Simulation summary

Crystal, Symmetry, Method, Average volume per atom [Å³/atom]
tetragonal zinc titanium nitride, #141, r²SCAN, 9.9